Calculated properties

We ran HSEsol on the calcium–germanium complex (CaGa–GeGa) in GaN (ground-state configuration in each charge state) (remark: not checked against measurements) and found that its algebraically smallest eigenvalue of Pij, the elastic dipole tensor, in the 0 charge state (positive if the crystal expands) is 10.6 eV, its P2 (q = 0), elastic dipole tensor eigenvalue with P1 ≤ P2 ≤ P3 (positive for expansion) is 13.1 eV and its elastic dipole tensor, max. principal value (q = 0, > 0 for expansion) is 13.4 eV. We ran r2SCAN+rVV10 on the reaction As-As + H2 → As-H + H-As of one molecule with one As-As bond in a-As2Se3 (at one 2.54 Å bond picked as typical, with the attacked As bonded to 2 Se and 1 As, and the leaving As to 2 Se and 1 As at angles of 86° and 96° to the bond, at the transition state) (remark: a learned potential made the glass) and found that its magnitude of the imaginary frequency with all other glass atoms fixed is 443 cm-1, its As(attacked)–As(leaving) distance is 3.03 Å, its distance between the attacked As and the attacking H of the molecule is 1.99 Å, its H(attacking)–H(transferred) distance is 0.92 Å and its interatomic distance between the departing As and the migrating H is 1.83 Å. We ran HISS on Al on Si's site next to interstitial F in α-quartz SiO2 in P3221 (net spin 1 μB at charge -1 and 0 μB at charge -2) (remark: it has rearranged away from the named sites; the pair isn't bound at some charges) and found that its total mass-weighted distortion ΔQ (-1/-2) is 3.18 amu^½ Å and its maximum ionic displacement between the -1 and -2 charge states is 0.31 Å. When a Ga atom (bonded to 4 O; 3.74 Å from the defect) at interstitial H (charge -1; as H on metal; nearest metals Ga at 1.6 Å, Ga at 2.5 Å, Ga at 3.0 Å, Ga at 3.2 Å and Ga at 3.3 Å) in amorphous Ga2O3 is calculated with LAK on r2SCAN geometries (remark: such values missed their lab check; a learned potential made the glass; usually not the lowest form at this charge; includes a lasting rearrangement of the glass), the ⁷¹Ga NMR quadrupolar coupling parameter C_Q is -13.8 MHz. When the silicon–vacancy complex (SiHf–VO) in monoclinic HfO2 in P21/c (O site with Hf coordination number 3 and average bond distance 2.08 Å, supercell moment 0 μB for charge 0, 1 μB for charge -1) is calculated with DD-r2SCAN (remark: one vibration describes it poorly; the carrier changes its orbital on the way; the host also self-traps holes; such barriers missed their lab check, and real ones can be far lower), the Marcus activation energy for hole capture by the defect in charge state -1 is 2.23 eV. When an individual Sn adatom at the Au(111) B-step with triangular microfacets is calculated with r2SCAN+rVV10, the nearest-neighbor Au distance at the step foot is 2.78 Å, the Bader atomic charge at the step foot is 0.72 e and the absolute Hirshfeld spin moment at the foot of the step is 0.00 Bohr magnetons. When the boron–hydrogen complex (B_Ga–H_i) in GaAs (charge 0, spin 1/2, about C3v symmetry, nucleus: B with 1 H at 1.23 Å and 3 As at 2.12 Å, part of the defect, 3.25 Å from the atom with the most spin) is calculated with r2SCAN on HSE06 geometries (remark: in a test radical the isotropic part was over 25% off the all-electron value), the ¹¹B Fermi contact term A_iso is 112 MHz and the A_dip(¹¹B) (A∥ = A_iso + 2A_dip) is 12.4 MHz. When the reaction Ti(CH3)Cl3* → TiCl3* + CH3* on Si-terminated C54-TiSi2(111) precovered with 8.8 Si per nm² (in-plane cell area 1.36 nm²) is calculated with optB88-vdW//rev-vdW-DF2 (remark: the same calculation in rev-vdW-DF2 missed its lab check on clean surfaces' barriers), the ETS − EIS, with the adsorbed reactant as initial state is 0.27 eV, the transition-state level on the energy profile, with the gas-phase reactant as zero is -0.34 eV and the ETS(covered) − ETS(clean), both relative to the gas phase is 0.60 eV.